DFT results

| Compound | Case | Functional | Remark | O 1s BE shift (initial state only) vs. mean O BE of the defect-free film [eV] | O 1s BE shift (initial state only, same atom, defective minus pristine) [eV] |
|---|---|---|---|---|---|
| glassy InGaZnO₄ | O atom (bonded to 3 In and 1 Ga; 2.78 Å from the defect) at interstitial H (charge +1; as a hydroxyl; nearest metals In at 2.6 Å, In at 2.6 Å, In at 2.8 Å, Ga at 3.3 Å and In at 3.3 Å) | r2SCAN | not checked against measurements; a learned potential made the glass; without the cell's charged background, about 0.2 eV higher per unit of positive charge; with the core hole its sign may differ | 0.52 | 0.27 |